## gas-phase dissociative ionization e⁻ + InMe2(SH) → InMe(SH) + CH3⁺ + 2 e⁻
PBE0-D3(BJ)//ωB97X-D3(BJ) results
remark: not checked against measurements
E_th (thermochemical, 0 K): 12.56 eV

## amorphous multicomponent oxide with In, Ga and Zn cations in a mole ratio of 4:1:1, O atom (bonded to 3 In and 1 Ga at 2.06 to 2.38 Å), defect-free, melt-quenched sample 1
r2SCAN results
remark: such values missed their lab check; a learned potential made the glass
¹⁷O NMR quadrupolar coupling parameter C_Q: 1.91 MHz
η_Q: 0.82

## SiHI₃ adsorbate on Ru/Si-terminated RuSi(110) in the CsCl structure
rev-vdW-DF2 results
shortest I-Ru distance (adsorbate I, surface Ru): 2.81 Å
maximum I-Si bond length within the adsorbate: 2.51 Å
Si–H bond length in the adsorbate: 1.49 Å

## O vacancy in the vicinity of the a-Al₂O₃/a-HfO₂ interface, at a depth of 1.7 Å in amorphous HfO₂ from interface 2, with 1 Al and 2 Hf nearest neighbors
HISS results
remark: one site in one model; shallow levels aren't counted; includes a wider rearrangement of the stack; the carrier is trapped on other atoms nearby; a lower structure may be missing
equilibrium trap charge state with E_F at E_v of a-HfO₂: 2 e
q at E_F = E_CBM of amorphous HfO₂: -1 e